Calculations on tetragonal ZrOTe in P4/nmm, no. 129 (at 600 K) with r2SCAN+rVV10 yield a frequency below which heat is carried in 100 nm grains (50%) of 83 cm-1 and a frequency below which heat is carried in 100 nm grains (90%) of 456 cm-1.
Calculations on GeO2 in I-42d (at 300 K) with r²SCAN yield a frequency below which heat is carried in 100 nm grains (50%) of 81 cm-1 and a frequency below which heat is carried in 100 nm grains (90%) of 210 cm-1.
With r²SCAN, we obtain for monoclinic CaSO3 (calcium sulfite) in P21/c, no. 14 (at 600 K) a frequency below which heat is carried in 100 nm grains (50%) of 77 cm-1 and a frequency below which heat is carried in 100 nm grains (90%) of 218 cm-1.
Calculations on tetragonal MgCdGe2P4 in I-4, no. 82 (at 600 K) with r²SCAN yield a frequency below which heat is carried in 100 nm grains (50%) of 57 cm-1 and a frequency below which heat is carried in 100 nm grains (90%) of 155 cm-1.
Calculations on monoclinic Li2Ba2US5 in C2/m, no. 12 (at 300 K) with r²SCAN yield a frequency below which heat is carried in 100 nm grains (50%) of 51 cm-1 and a frequency below which heat is carried in 100 nm grains (90%) of 161 cm-1.
With r2SCAN+rVV10, we obtain for triclinic Sb2S3 (antimony sulfide) in P-1, no. 2 (at 300 K) a frequency below which heat is carried in 100 nm grains (50%) of 26 cm-1 and a frequency below which heat is carried in 100 nm grains (90%) of 107 cm-1.
Calculations on monoclinic CdAl4O7 in C2/c, no. 15 (at 300 K) with r²SCAN yield a frequency below which heat is carried in 100 nm grains (50%) of 109 cm-1 and a frequency below which heat is carried in 100 nm grains (90%) of 373 cm-1.
Calculations on monoclinic NiCrO(PO4) in C2/c, no. 15 (at 600 K) with r2SCAN+U yield a frequency below which heat is carried in 100 nm grains (50%) of 116 cm-1 and a frequency below which heat is carried in 100 nm grains (90%) of 295 cm-1.
With r²SCAN, we obtain for Ag2MgGeS4 in I-4 (at 300 K) a frequency below which heat is carried in 100 nm grains (50%) of 38 cm-1 and a frequency below which heat is carried in 100 nm grains (90%) of 200 cm-1.
With r2SCAN+rVV10, we obtain for monoclinic InGeS3 in C2/m, no. 12 (at 600 K) a frequency below which heat is carried in 100 nm grains (50%) of 73 cm-1 and a frequency below which heat is carried in 100 nm grains (90%) of 192 cm-1.
Calculations on trigonal Sr2Zn2O2TeS in P3m1, no. 156 (at 300 K) with r²SCAN yield a frequency below which heat is carried in 100 nm grains (50%) of 64 cm-1 and a frequency below which heat is carried in 100 nm grains (90%) of 156 cm-1.
Calculations on KFeSe2 in C2/c (at 300 K) with r2SCAN+rVV10 yield a frequency below which heat is carried in 100 nm grains (50%) of 48 cm-1 and a frequency below which heat is carried in 100 nm grains (90%) of 255 cm-1.
With r2SCAN+U, we obtain for rhombohedral BiFeIn2O6 in R3, no. 146 (at 600 K) a frequency below which heat is carried in 100 nm grains (50%) of 53 cm-1 and a frequency below which heat is carried in 100 nm grains (90%) of 197 cm-1.
With r2SCAN+U, we obtain for BiCoRuO6 in P312 (at 600 K) a frequency below which heat is carried in 100 nm grains (50%) of 80 cm-1 and a frequency below which heat is carried in 100 nm grains (90%) of 317 cm-1.
Calculations on monoclinic Cd2As3I in C2/c, no. 15 (at 300 K) with r2SCAN+rVV10 yield a frequency below which heat is carried in 100 nm grains (50%) of 33 cm-1 and a frequency below which heat is carried in 100 nm grains (90%) of 131 cm-1.
Calculations on orthorhombic CeS2 (cerium disulfide) in Pnma, no. 62 (at 600 K) with r²SCAN yield a frequency below which heat is carried in 100 nm grains (50%) of 60 cm-1 and a frequency below which heat is carried in 100 nm grains (90%) of 133 cm-1.
Calculations on orthorhombic BaCaZnP2 in Cmc21, no. 36 (at 600 K) with r2SCAN+rVV10 yield a frequency below which heat is carried in 100 nm grains (50%) of 51 cm-1 and a frequency below which heat is carried in 100 nm grains (90%) of 178 cm-1.
With r2SCAN+U, we obtain for monoclinic Sr2CoRhO6 in C2/m, no. 12 (at 300 K) a frequency below which heat is carried in 100 nm grains (50%) of 101 cm-1 and a frequency below which heat is carried in 100 nm grains (90%) of 335 cm-1.
With r²SCAN, we obtain for monoclinic Na2NpPuN4 in P2/m, no. 10 (at 600 K) a frequency below which heat is carried in 100 nm grains (50%) of 78 cm-1 and a frequency below which heat is carried in 100 nm grains (90%) of 242 cm-1.
Calculations on CaAlSiH in P3m1 (at 600 K) with r²SCAN yield a frequency below which heat is carried in 100 nm grains (50%) of 110 cm-1 and a frequency below which heat is carried in 100 nm grains (90%) of 291 cm-1.
Calculations on Sr2TcO4 in I4/mmm (at 300 K) with r²SCAN yield a frequency below which heat is carried in 100 nm grains (50%) of 118 cm-1 and a frequency below which heat is carried in 100 nm grains (90%) of 507 cm-1.
With r²SCAN, we obtain for rhombohedral Rb2Pt(IO3)6 in R-3, no. 148 (at 300 K) a frequency below which heat is carried in 100 nm grains (50%) of 38 cm-1 and a frequency below which heat is carried in 100 nm grains (90%) of 169 cm-1.
Calculations on orthorhombic In2S3 (indium(III) sulfide) in Cmc21, no. 36 (at 300 K) with r2SCAN+rVV10 yield a frequency below which heat is carried in 100 nm grains (50%) of 51 cm-1 and a frequency below which heat is carried in 100 nm grains (90%) of 100 cm-1.
With r2SCAN+U, we obtain for spinel MnRh2O4 (at 600 K) a frequency below which heat is carried in 100 nm grains (50%) of 110 cm-1 and a frequency below which heat is carried in 100 nm grains (90%) of 245 cm-1.